{"compound": "gas-phase oxidative addition of Si₂H₆ to CoCl₂ to form Co(SiH₃)₂Cl₂", "method": "ωB97X-D3(BJ)", "Hirshfeld charge on the Co in the first reactant [e]": 0.44, "Si-Si distance (reacting bond in the second reactant) [Å]": 2.33, "Si-Si Mayer bond order (reacting bond in the second reactant)": 0.95, "Hirshfeld charge on the Si at the reaction site in the second reactant [e]": 0.2}